Compound; Symmetry; System; Method; Remark; Result
Cu2CrSe4; P-42m; -; rev-vdW-DF2; without LO-TO splitting; top zone-centre optical mode 361 1/cm
InScYN₃; P2/m, No. 10; oxygen substituting for nitrogen (O_N) (next to 3 In, 1 Sc and 2 Y), 1 in 12; r2SCAN; -; substitution energy -2.54 eV
MoHfSb₄; Cm, No. 8; (0 1 0) surface plane, 9.0 Å film; r2SCAN+SOC; doubtful: it includes the strain energy of another functional's geometry; E_surf 1.23 J m-2
ordered TiTa₂.₅Nb₀.₅; I4/mmm, No. 139; neutral antisite niobium on the titanium sublattice (Nb_Ti), 32-atom cell, from the pure elements; HSE06; doubtful: it includes the strain energy of another functional's geometry; formation energy -0.40 eV